First-principles data

r²SCAN predicts that LaPd4In2 (I4/mmm) has an a of 6.857 angstrom, a lattice constant c of 5.756 angstrom, a density of 9.746 g/cc, an average nearest-neighbor distance of 2.809 angstrom and an In–neighbour distance averaged over the 10 closest atoms of 2.862 angstrom.
r²SCAN gives the Ag_{Rh} defect (6-fold site) in Yb4Rh7Sb6 (Im-3m) (1 in every 14 substituted) an a of 8.783 angstrom, an average distance from the impurity site to the 6 nearest atoms of 2.879 angstrom and a ΔV/V (per-atom volumes) of 2.204 %.